Task: estimate the r2SCAN result for orthorhombic ScCuBi2S5 in Cmc21.
Answer: max. longitudinal piezo coefficient e 1.61 C/m², highest longitudinal piezoelectric charge constant d 30.5 pC/N, max. shear d coefficient 60.5 pC/N, absolute value of the hydrostatic piezoelectric charge coefficient 8.9 pC/N, highest longitudinal piezoelectric coefficient g 141 mV m/N and maximum k_t² 15.2 %

Q: What does r2SCAN give for zinc-blende BP in F-43m (remark: signs depend on the cell's orientation)?
A: The electronic contribution to the electro-optic coefficient r41 is 0.54 pm/V.

Task: estimate the r2SCAN result for cubic Cr4FeAgSe8 in F-43m.
Answer: vibrational Helmholtz energy A_vib at 50 K 31 meV atom⁻¹, vibrational Helmholtz energy A_vib at 100 K 27 meV atom⁻¹, vibrational Helmholtz energy A_vib at 200 K 9 meV atom⁻¹, vibrational Helmholtz energy A_vib at 298 K -21 meV atom⁻¹, vibrational Helmholtz energy A_vib at 600 K -154 meV atom⁻¹ and vibrational Helmholtz energy A_vib at 1000 K -390 meV atom⁻¹

Task: estimate the r2SCAN result for KLi6BiO6 in R-3m.
Answer: root-mean-square displacement of K along one axis at 0 K 0.064 Å, root-mean-square displacement of Li along one axis at 0 K 0.077 Å, root-mean-square displacement of Bi along one axis at 0 K 0.027 Å and root-mean-square displacement of O along one axis at 0 K 0.057 Å

Q: What does r2SCAN give for AgInS2 in Pna21?
A: The vibrational Helmholtz energy A_vib at 50 K is 30 meV atom⁻¹, the vibrational Helmholtz energy A_vib at 100 K is 24 meV atom⁻¹, the vibrational Helmholtz energy A_vib at 200 K is 0.0 meV atom⁻¹, the vibrational Helmholtz energy A_vib at 298 K is -34 meV atom⁻¹, the vibrational Helmholtz energy A_vib at 600 K is -181 meV atom⁻¹ and the vibrational Helmholtz energy A_vib at 1000 K is -436 meV atom⁻¹.

Task: estimate the r2SCAN result for trigonal Cu2ZrP2 in P-3m1.
Answer: maximum phonon energy 48 meV

Task: estimate the r2SCAN result for Bi4MgO9 in P2/c.
Answer: root-mean-square displacement of Bi along one axis at 298 K 0.080 Å, root-mean-square displacement of Mg along one axis at 298 K 0.116 Å and root-mean-square displacement of O along one axis at 298 K 0.108 Å

Q: What does HSE06 give for the Te 3d5/2 core level of trigonal Te in P3121?
A: The VBM-referenced binding energy (BE) is 569.78 eV.

Task: estimate the r2SCAN result for monoclinic GaVO4 (gallium vanadate) in C2/m (at a temperature of 300 K).
Answer: frequency ω at which the normalized cumulative κL of 100 nm grains reaches 50% 121 cm-1 and frequency ω at which the normalized cumulative κL of 100 nm grains reaches 90% 480 cm-1

Q: What does r²SCAN+U give for Ba2Ni7F18 in P-1?
A: The ΔEf is -2.75 eV atom⁻¹.

Task: estimate the r²SCAN+U result for triclinic FeVO4·H2O in P-1.
Answer: rms displacement of Fe along the a axis at 298 K 0.078 Å, RMS atomic displacement (Fe, b axis, 298 K) 0.079 Å, 298 K rms displacement ⟨u_c²⟩^(1/2) of iron atoms 0.078 Å, rms displacement of V along the a axis at 298 K 0.074 Å, RMS atomic displacement (V, b axis, 298 K) 0.070 Å and 298 K rms displacement ⟨u_c²⟩^(1/2) of vanadium atoms 0.072 Å

Task: estimate the r2SCAN result for tetragonal ThOS (thorium oxysulfide) in P4/nmm (at a temperature of 300 K).
Answer: third-order anharmonic force in classically sampled thermal configurations as a percent of the harmonic force 12, percent of heat-carrying phonon scattering due to four-phonon processes 4 and coherence contribution to lattice thermal conductivity in percent 1

Q: What does r²SCAN and r²SCAN+rVV10 give for orthorhombic NbAg3Te2Se2 in Cmm2 (remark: signs depend on the cell's orientation)?
A: The r51^ion is -0.13 pm/V, the r33^ion is 0.46 pm/V, the r13^ion is -0.90 pm/V, the r23^ion is 0.06 pm/V and the r42^ion is 0.30 pm/V.

Q: What does r²SCAN+U give for AgCoO2 in P63/mmc?
A: The low-frequency dielectric constant is 10.7.

Task: estimate the r²SCAN+U and PBEsol+U result for hexagonal CrBeCe3S7 in P63.
Answer: maximum squared thickness-shear coupling factor 5.9 %, max. e31,f (clamped film) 0.64 C/m² and maximum energy harvesting figure of merit 2.6 GPa

Q: What does r2SCAN give for hexagonal NiZr2P2 in P63/mmc?
A: The 298 K rms displacement ⟨u_c²⟩^(1/2) of zirconium atoms is 0.064 Å, the root-mean-square displacement of zirconium perpendicular to the c axis at 298 K is 0.067 Å, the 298 K rms displacement ⟨u_c²⟩^(1/2) of nickel atoms is 0.085 Å, the root-mean-square displacement of nickel perpendicular to the c axis at 298 K is 0.060 Å, the 298 K rms displacement ⟨u_c²⟩^(1/2) of phosphorus atoms is 0.071 Å and the root-mean-square displacement of phosphorus perpendicular to the c axis at 298 K is 0.061 Å.